Calculated properties

DFT-r2SCAN predicts that HgCu2GeTeS3 in No. 8 has a density ρ of 5.91 g/cm3, a signed distance to the hull of all other phases (positive above) of 73 meV per atom and a cohesive energy of 3.20 eV/atom.
r2SCAN+rVV10 gives PbSe4 in No. 4 a density ρ of 6.14 g/cm3 and a cohesive energy of 3.01 eV/atom.
DFT-r2SCAN gives W8Cr3Fe3N16 in No. 166 a density ρ of 11.06 g/cm3, a signed distance to the hull of all other phases (positive above) of -8 meV per atom, a cohesive energy of 6.06 eV/atom and a density of states at the Fermi level of 0.14 per eV per atom.
r2SCAN+rVV10 predicts that SnCa2GeTe4 in No. 74 has a density ρ of 5.27 g/cm3, a signed distance to the hull of all other phases (positive above) of 65 meV per atom and a cohesive energy of 3.73 eV/atom.
In experiments on Bi2Te2S (R-3m), the density is 7.581 g/cm³ (tetradymite, natural mineral). r2SCAN+D4 predicts that tetradymite (Bi2Te2S) in No. 166 has a density ρ of 7.26 g/cm3.
DFT-r2SCAN gives ZnHf2N in No. 194 a density ρ of 11.69 g/cm3, a signed distance to the hull of all other phases (positive above) of 94 meV per atom, a cohesive energy of 5.84 eV/atom and a density of states at the Fermi level of 0.37 per eV per atom.
r2SCAN+rVV10 predicts that AlTeI in No. 62 has a density ρ of 4.24 g/cm3, a signed distance to the hull of all other phases (positive above) of 21 meV per atom and a cohesive energy of 3.19 eV/atom.
DFT-r2SCAN gives CaC6 in No. 191 a density ρ of 2.56 g/cm3, a signed distance to the hull of all other phases (positive above) of 42 meV per atom, a cohesive energy of 6.88 eV/atom and a density of states at the Fermi level of 0.22 per eV per atom.
DFT-r2SCAN gives MnNb in No. 221 a density ρ of 8.64 g/cm3, a signed distance to the hull of all other phases (positive above) of 49 meV per atom, a cohesive energy of 4.81 eV/atom and a density of states at the Fermi level of 0.30 per eV per atom.
r2SCAN+U+rVV10 gives LiCu2O3 in Immm a density ρ of 5.81 g/cm3, a signed distance to the hull of all other phases (positive above) of 31 meV per atom and a density of states at the Fermi level of 0.11 per eV per atom.
DFT-r2SCAN predicts that Ir8Si5 in No. 221 has a density ρ of 15.18 g/cm3, a cohesive energy of 6.81 eV/atom and a density of states at the Fermi level of 0.281 per eV per atom.
DFT-r2SCAN predicts that WTiSr2N4 in No. 99 has a density ρ of 6.43 g/cm3, a signed distance to the hull of all other phases (positive above) of 209 meV per atom, a cohesive energy of 5.54 eV/atom and a density of states at the Fermi level of 0.44 per eV per atom.
DFT-r2SCAN gives BiSb3 in No. 166 a density ρ of 7.24 g/cm3, a signed distance to the hull of all other phases (positive above) of 14 meV per atom, a cohesive energy of 2.47 eV/atom and a density of states at the Fermi level of 0.082 per eV per atom.
DFT-r2SCAN predicts that TiNbRu2 in Fm-3m has a density ρ of 9.42 g/cm3, a signed distance to the hull of all other phases (positive above) of 43 meV per atom, a cohesive energy of 6.46 eV/atom and a density of states at the Fermi level of 0.84 per eV per atom.
r2SCAN+rVV10 gives TaTi2 in No. 191 a density ρ of 8.75 g/cm3, a cohesive energy of 6.00 eV/atom and a density of states at the Fermi level of 0.775 per eV per atom.
r2SCAN+rVV10 predicts that PtTe4 in R-3m has a density ρ of 8.76 g/cm3, a signed distance to the hull of all other phases (positive above) of 142 meV per atom, a cohesive energy of 3.34 eV/atom and a density of states at the Fermi level of 0.62 per eV per atom.
DFT-r2SCAN predicts that W3Si2O13 in No. 148 has a density ρ of 5.24 g/cm3, a signed distance to the hull of all other phases (positive above) of 47 meV per atom and a cohesive energy of 6.40 eV/atom.
DFT-r2SCAN predicts that Bi2Mg2Th in No. 164 has a density ρ of 7.76 g/cm3, a signed distance to the hull of all other phases (positive above) of 148 meV per atom, a cohesive energy of 3.12 eV/atom and a density of states at the Fermi level of 0.50 per eV per atom.
r2SCAN+rVV10 gives Mg3VS4 in Pm-3m a density ρ of 3.05 g/cm3, a signed distance to the hull of all other phases (positive above) of 38 meV per atom and a cohesive energy of 4.41 eV/atom.
DFT-r2SCAN predicts that AlNiSi in No. 129 has a density ρ of 4.56 g/cm3, a signed distance to the hull of all other phases (positive above) of 50 meV per atom, a cohesive energy of 4.78 eV/atom and a density of states at the Fermi level of 0.31 per eV per atom.
In the lab, CdO (cubic, Fm-3m) shows a density of 8150 kg/m³ (298 K). In the lab, CdO (rocksalt, Fm-3m) shows a cohesive energy of 3.2 eV per atom. DFT-r2SCAN predicts that wurtzite cadmium oxide has a density ρ of 6.57 g/cm3 and a cohesive energy of 3.12 eV/atom.
DFT-PBEsol gives CuSc3O in No. 221 a density ρ of 4.53 g/cm3, a signed distance to the hull of all other phases (positive above) of 90 meV per atom and a density of states at the Fermi level of 0.93 per eV per atom.
r2SCAN+U predicts that VTl2O3 in No. 62 has a density ρ of 7.40 g/cm3 and a signed distance to the hull of all other phases (positive above) of 35 meV per atom.
As measured, Li2O2 (P63/mmc) has a density of 2.3 g/cm³. DFT-r2SCAN predicts that lithium peroxide (Li2O2) in No. 174 has a density ρ of 2.34 g/cm3, a signed distance to the hull of all other phases (positive above) of 24 meV per atom and a cohesive energy of 3.70 eV/atom.